Calculated properties

a shorted capacitor of tetragonal (P4mm) PbTiO3 (001) on SrO-ended SrRuO3(001) and under Al(001), 17 cation planes thick, ending in TiO2, cubic perovskite SrRuO3 and fcc Al strained to fit the film, abrupt single-domain model, polarized away from the top interface, planes counted from the interface that the polarization points away from / r2SCAN+rVV10 (remark: not checked against measurements; an electrode reconstructed) / DOS at the Fermi level in cation layer 13 0.40 per eV per cation / DOS at the Fermi level in cation layer 14 0.0054 per eV per cation / DOS at the Fermi level in cation layer 15 0.56 per eV per cation / DOS at the Fermi level in cation layer 16 0.0068 per eV per cation / DOS at the Fermi level in cation layer 17 0.49 per eV per cation
a shorted capacitor of tetragonal (P4mm) BaTiO3 (001) between Cr(001) electrodes, 16 cation planes thick, ending in TiO2 below and BaO above, bcc Cr strained to fit the film, abrupt single-domain model, polarized away from the top interface, reached by spontaneous reversal from the opposite polarity, planes counted from the interface that the polarization points away from / r2SCAN+rVV10 (remark: not checked against measurements) / DOS at the Fermi level in cation layer 13 0.0024 per eV per cation / DOS at the Fermi level in cation layer 14 0.17 per eV per cation / DOS at the Fermi level in cation layer 15 0.011 per eV per cation / DOS at the Fermi level in cation layer 16 0.40 per eV per cation